We ran ωB97X-D3(BJ) on the pre-reactive complex for the oxidative addition reaction CuCl + H2O → CuH(OH)Cl in the gas phase (in the singlet electronic state) and found that its entropy at 298 K and 1 bar relative to the separated reactants is -122.7 J/(mol K) and its total Hirshfeld charge on the first reactant's atoms is -0.20 e.
When the product-side complex on the gas-phase ligand-exchange pathway from RuCl4 + AlH3 to RuHCl3 + AlH2Cl (in the singlet electronic state) is calculated with ωB97X-D3(BJ) (remark: a ground state's spin is unsure), the entropy at 298 K and 1 bar relative to the separated reactants is -129.8 J/(mol K).
When an intermediate of the gas-phase ligand exchange Al(N(CH3)2)3 + BH3 → AlH(N(CH3)2)2 + BH2N(CH3)2 (singlet, both breaking and forming bonds present) is calculated with ωB97X-D3(BJ), the entropy at 298 K and 1 bar relative to the separated reactants is -149.6 J/(mol K), the Al-B distance (additional bond between the two reactants) is 2.31 Å, the Al-B Mayer bond order (additional bond between the two reactants) is 0.23 and the total Hirshfeld charge on the first reactant's atoms is 0.22 e.
We ran ωB97X-D3(BJ) on the reactant complex of the gas-phase oxidative addition Ru(tmm)(CO)2 + N2H4 → Ru(NH2)2(tmm)(CO)2 (singlet; tmm: trimethylenemethane) and found that its entropy at 298 K and 1 bar relative to the separated reactants is -167.0 J/(mol K) and its total Hirshfeld charge on the first reactant's atoms is -0.20 e.
When the reactant adduct of the vapor-phase abstraction step PtCl2(CO)2 + SiCl3 → PtCl(CO)2 + SiCl4 (2S+1 = 2) is calculated with ωB97X-D3(BJ), the entropy at 298 K and 1 bar relative to the separated reactants is -167.6 J/(mol K), the Pt-Si distance (additional bond between the two reactants) is 2.33 Å, the Pt-Si Mayer bond order (additional bond between the two reactants) is 0.82, the total Hirshfeld charge on the first reactant's atoms is 0.10 e and the net spin population on the first reactant's atoms is 0.93.
When the encounter complex in the gas-phase addition reaction of MoO2Br2 with H2O yielding MoO(OH)2Br2 (in the singlet electronic state) is calculated with ωB97X-D3(BJ), the entropy at 298 K and 1 bar relative to the separated reactants is -134.8 J/(mol K) and the total Hirshfeld charge on the first reactant's atoms is -0.14 e.
When the reactant adduct of the vapor-phase abstraction step In(CH3)3 + OH → In(CH2)(CH3)2 + H2O (2S+1 = 2) is calculated with ωB97X-D3(BJ), the entropy at 298 K and 1 bar relative to the separated reactants is -116.6 J/(mol K), the In-O distance (additional bond between the two reactants) is 2.02 Å, the In-O Mayer bond order (additional bond between the two reactants) is 0.95, the total Hirshfeld charge on the first reactant's atoms is 0.35 e and the net spin population on the first reactant's atoms is 0.98.
When the post-reactive complex in the gas-phase abstraction reaction of WBr5 with CH3 to give WBr4 and CH3Br (triplet spin state) is calculated with ωB97X-D3(BJ), the entropy at 298 K and 1 bar relative to the separated reactants is -139.8 J/(mol K), the total Hirshfeld charge on the first reactant's atoms is -0.12 e and the net spin population on the first reactant's atoms is 1.99.
When the product-side complex on the gas-phase ligand-exchange pathway from MoOCl3 + AlH3 to MoH(O)Cl2 + AlH2Cl (2S+1 = 2) is calculated with ωB97X-D3(BJ), the entropy at 298 K and 1 bar relative to the separated reactants is -154.5 J/(mol K), the Mo-Al distance (additional bond between the two reactants) is 2.92 Å, the Mo-Al Mayer bond order (additional bond between the two reactants) is 0.28, the Mo-H distance (additional bond between the two reactants) is 1.79 Å, the Mo-H Mayer bond order (additional bond between the two reactants) is 0.56 and the Cl-Al distance (additional bond between the two reactants) is 2.23 Å.
When the reactant complex of the gas-phase reaction HfCp2Cl2 + SiF(OH)(OSiH3)2 → Hf(OSiF(OSiH3)2)CpCl2 + CpH (singlet; second reactant: a molecular model of a silanol beside a fluoride; surface modeled: silica) is calculated with ωB97X-D3(BJ), the entropy at 298 K and 1 bar relative to the separated reactants is -200.3 J/(mol K) and the total Hirshfeld charge on the first reactant's atoms is 0.10 e.
When the pre-reactive complex for the oxidative addition reaction RhCl(PF3)2 + SiH2Cl2 → RhH(SiHCl2)Cl(PF3)2 in the gas phase (in the singlet electronic state) is calculated with ωB97X-D3(BJ), the entropy at 298 K and 1 bar relative to the separated reactants is -175.0 J/(mol K), the Rh-Cl distance (additional bond between the two reactants) is 2.44 Å, the Rh-Cl Mayer bond order (additional bond between the two reactants) is 0.41, the Cl-Si distance (additional bond between the two reactants) is 2.94 Å, the Cl-Si Mayer bond order (additional bond between the two reactants) is 0.18 and the total Hirshfeld charge on the first reactant's atoms is -0.09 e.
We ran ωB97X-D3(BJ) on the reactant complex of the gas-phase reaction Mo(cyclo[CH2CHCHCHCHCHCH])(CO)2 + C6H5OH → MoH(cyclo[CH2CHCHCHCHCHCH])(OC6H5)(CO)2 (singlet; second reactant: a molecular model of a phenolic hydroxyl; surface modeled: an oxidised carbon mask, or a resist) and found that its entropy at 298 K and 1 bar relative to the separated reactants is -187.0 J/(mol K), its Mo-C distance (shorter additional bond between the two reactants) is 2.66 Å, its Mo-C Mayer bond order (shorter additional bond between the two reactants) is 0.23, its Mo-C distance (longer additional bond between the two reactants) is 2.87 Å, its Mo-C Mayer bond order (longer additional bond between the two reactants) is 0.14 and its total Hirshfeld charge on the first reactant's atoms is -0.13 e.
We ran ωB97X-D3(BJ) on a ligand-exchange intermediate for NbI5(g) + AlCl3(g) → NbClI4(g) + AlCl2I(g) (singlet, both breaking and forming bonds present) and found that its entropy at 298 K and 1 bar relative to the separated reactants is -173.9 J/(mol K) and its total Hirshfeld charge on the first reactant's atoms is 0.23 e.
When the reactant complex of the gas-phase protolysis Ir(EtCp)(cod) + HI → Ir(cod)I + EtCpH (singlet; EtCpH: 1-ethylcyclopentadiene, cod: 1,5-cyclooctadiene) is calculated with ωB97X-D3(BJ), the entropy at 298 K and 1 bar relative to the separated reactants is -146.4 J/(mol K) and the total Hirshfeld charge on the first reactant's atoms is 0.04 e.
When the prereaction complex for the ligand exchange MoI4(g) + Al(CH3)3(g) → Mo(CH3)I3(g) + Al(CH3)2I(g) (triplet spin state) is calculated with ωB97X-D3(BJ), the entropy at 298 K and 1 bar relative to the separated reactants is -148.1 J/(mol K), the total Hirshfeld charge on the first reactant's atoms is 0.26 e and the net spin population on the first reactant's atoms is 1.99.
When the product complex of the gas-phase silylation Ir(EtCp)(cod) + SiH4 → Ir(SiH3)(cod) + EtCpH (singlet; EtCpH: 1-ethylcyclopentadiene, cod: 1,5-cyclooctadiene) is calculated with ωB97X-D3(BJ), the entropy at 298 K and 1 bar relative to the separated reactants is -165.6 J/(mol K) and the total Hirshfeld charge on the first reactant's atoms is 0.12 e.